Computed values

According to DFT-r2SCAN, Ca2Mg2Ag3AuZn2 [C2] has a mean Au–neighbor distance (5 nearest neighbors) of 2.705 Å and a mean Ag–neighbor distance (5 nearest neighbors) of 2.722 Å.